Computed values

a-TiO2 with an OH site density of 4.1 sites/nm², TiCl4 adsorbed on a full inhibitor layer of butanethiol (bound by BuSH + OH* → C4H9S* + H2O; 2.7 per nm²), less one molecule per cell,, at a gas pressure of 10 Pa, in a 1.46 nm² simulation cell by transition-state theory on r2SCAN+rVV10 (remark: not checked against measurements; one patch of a glass that a learned potential made; with estimated vibrations) → base-10 logarithm of the equilibrium fractional coverage of the intact adsorbate at 250 °C, without reactions 0.0
gaseous Cu(C5Me5) by PBE0-D3(BJ) → molecular dipole moment 1.75 D, E_HOMO -4.95 eV, theoretical HOMO-LUMO separation 2.93 eV, zero-point correction 578.9 kJ mol⁻¹, standard molar entropy at 298 K 466 J/(mol K), ω of the strongest IR band (harmonic) 3023 cm^-1
ion-pair production in the gas phase (e + InH2(NH3) → InH(NH3)⁺ + H⁻ + e) by B2GP-PLYP-D3(BJ)//ωB97X-D3(BJ) (remark: not checked against measurements) → reaction threshold energy from thermochemistry at 0 K 7.91 eV
intralayer H interstitial in free-standing monolayer 2H-MoTe2 by dielectric-dependent range-separated hybrid r2SCAN (remark: the defect holds the carrier little better than the perfect sheet does; such values missed their lab check) → acceptor ionization energy (0/-1) 1.69 eV, Ec − ε(0/-1) 0.22 eV, ε(0/-1) vs. vacuum -3.71 eV
monoclinic ZrO2 (space group P21/c), Mo on Zr's site, net spin 0 μB at charge +2 and 1 μB at charge +1 by r2SCAN + one-dimensional multiphonon theory with HSE06 coupling (remark: the host also self-traps holes; other routes probably dominate; depends on where the coupling is taken; such values missed their lab check badly, and real capture can be far faster) → hole capture cross-section σp at room temperature via direct multiphonon emission, defect charge q = +1 before capture 1.8e-21 cm²
aqueous-phase reaction in which H2O2 oxidizes the Si-H bond of a Si(GeH3)(SiH3)(OH)-H cluster used to model SiGe, explicit solvation by 3 extra waters, 1 molar etchant, oxidation in more than one elementary step by ωB97M-V/C-PCM//B3LYP-D4 (remark: this method missed its lab check) → complexation free energy at 25 °C (reactant complex minus separated reactants) 25.5 kJ mol⁻¹, ΔGIM relative to the sum of the isolated reactants (adduct intermediate, T = 25 °C) 81.8 kJ mol⁻¹, Gibbs energy at 25 °C of the second activated complex (formation of H–O, scission of Si–H and O–O, transfer of hydrogen) taking the separated reactants as zero 130.4 kJ mol⁻¹, ΔGPC relative to isolated reactants (T = 25 °C) -422.8 kJ mol⁻¹
amorphous In-Ga-Zn oxide (In:Ga:Zn = 1:4:1), Ga atom (neighbours O at 1.83, 1.85, 1.86 and 1.86 Å; nearest metal Zn at 2.77 Å; 2.6 Å from the defect) at interstitial H (charge 0; as H on metal; nearest metals Zn at 1.7 Å, Ga at 2.1 Å, Ga at 2.6 Å, Ga at 2.7 Å and Ga at 3.1 Å) by HSE06 on r2SCAN geometries (remark: a learned potential made the glass; this form is never the stable one in HSE06) → site-projected s spin magnetisation (PAW sphere) -0.001 electrons, l = 1 projected spin population in the atom's PAW augmentation sphere -0.003 electrons, net spin of d character in the atom's projector augmented-wave sphere 0.000 electrons
pristine AlN (10-10) facet, C atom (in CF; bonded to F, and to N and Al of the surface) of reacted CF2 (split into CF (on Al and N) and F (on Al)), surface coverage 1.08 nm⁻² by PBEsol ΔSCF on r2SCAN+rVV10 geometries (remark: not checked against measurements; other products may be lower; less sure, as electrons probably drifted into a level that the hole pulls down) → EB(C 1s) − EB(C 1s of C bonded to 2 F in gas-phase CF2) -6.26 eV
bare Ru(0001), band of the twist of CH2 bonded to C and three Ru (mixed with the wag of CH2 bonded to C and three Ru; one mode per cell) at the reacting site before the step Et* + H* → C2H6 (earlier: C2H6 dissociates at a bond to H), 1.0 nm² cell by r2SCAN+rVV10 → fraction of the band's vibrational character from the assigned motion 48 %
gas-phase reaction PbH2 → Pb + H2 by PBE0-D3(BJ) (remark: not checked against measurements; the products need a change of spin) → one-step activation enthalpy at 298 K 86.4 kJ mol⁻¹, single-step entropy of the transition state relative to the reactants at 298 K and 1 bar -4 J/(mol K)
oxygen vacancy near the a-HfO2/a-In3GaZn2O8 interface, d = 6.6 Å from interface 2 into a-In3GaZn2O8, first shell 1 Ga / 1 In / 1 Zn by HSE (remark: one site in one model; the defect moves or rebonds away from this site) → net magnetic moment (spin only) in charge state +2 0.00 μ_B, closest Ga···In approach across the vacancy at charge state +2 3.65 Å
gaseous RuH2F, name: fluorodihydridoruthenium by ωB97X-D3(BJ) (remark: a species has a lower, rearranged form) → center–ligand internuclear distance R(Ru–H) 1.553 Å, Ru–F distance 1.829 Å, fluorine–ruthenium–hydrogen angle 106 degrees, hydrogen–ruthenium–hydrogen angle 98 degrees